Computed values

| crystal | symmetry | theory | result |
|---|---|---|---|
| cerium vanadium oxide (CeV2O5) | Cmcm | r2SCAN+U | maximum spin moment within an atomic sphere 1.16 Bohr magnetons; energy change from the most favourable altermagnetic order to the most favourable competing order -55 meV per magnetic atom |
| barium platinum germanide (BaPt3Ge2) | C2/m | r²SCAN | imaginary part of the dielectric constant due to interband transitions at 0.5 eV 81; imaginary part of the dielectric constant due to interband transitions at 0.75 eV 52; imaginary part of the dielectric constant due to interband transitions at 1 eV 39; imaginary part of the dielectric constant due to interband transitions at 1.25 eV 25; imaginary part of the dielectric constant due to interband transitions at 1.5 eV 20; imaginary part of the dielectric constant due to interband transitions at 2 eV 13 |
| palladium platinum phosphide (PdPt2P) | Cmcm | r²SCAN | worst-axis ρ_0λ 20.0 ×10⁻¹⁶ Ω m² |
| SrBeTh2N4 | Cmcm | r2SCAN shifted to the HSE06 gap+SOC | refractive index n (λ → ∞) 2.49; ε_inf 6.20; index of refraction n for 589 nm light 2.66; long-wavelength Δn 0.074; birefringence at 589 nm 0.144; direct absorption onset at α = 1 μm⁻¹ 2.57 eV |
| Mg2Zn2Sn | Cmmm | r²SCAN | plasma energy ħω_p 8.14 eV; Fermi velocity v_F (rms) 12.4 ×10⁵ m/s; ρ_0 × λ 9.76 ×10⁻¹⁶ Ω m²; ω_p,min 7.45 eV; highest plasma frequency ω_p in any direction 9.06 eV; resistivity–mean free path product along the best axis 8.11 ×10⁻¹⁶ Ω m² |
| silver nickel palladium oxide (Ag3Ni3PdO8) | C2/m | r2SCAN+U | magnetic moment 0.06 μB/atom |
| Nb-V-Mo compound Nb2V3Mo2 | R-3m | r²SCAN | Nb 4d partial density of states at the Fermi level per eV per Nb atom 0.60; V 3d partial density of states at the Fermi level per eV per V atom 1.09; Mo 4d partial density of states at the Fermi level per eV per Mo atom 0.48 |
| ruthenium bismuth antimonide (RuBiSb) | P21/c | r²SCAN | average partial charge on ruthenium by Bader partitioning -0.38 e; average partial charge on bismuth by Bader partitioning 0.24 e; average partial charge on antimony by Bader partitioning 0.14 e |
| MgIrSi2 | Cmcm | r²SCAN | average partial charge on magnesium by Bader partitioning 1.63 e; average partial charge on iridium by Bader partitioning -2.41 e; average partial charge on silicon by Bader partitioning 0.39 e |
| CeCsF2Se | Cmcm | r2SCAN+rVV10 | m(Ce) 0.92 Bohr magnetons |
| Y3VO5(OH)3 | P21/m | HSE06 | calculated bandgap 3.60 eV |
| Ag9Si2O8(NO3) | P1 | r2SCAN shifted to the HSE06 gap | calculated absorption edge offset above E_g 0.61 eV; direct absorption onset at α = 10 μm⁻¹ 3.30 eV; direct-transition absorption coefficient α(589 nm) 0.91 per μm; photovoltaic efficiency limit of a 0.5 μm film from direct optical transitions 17.2 % |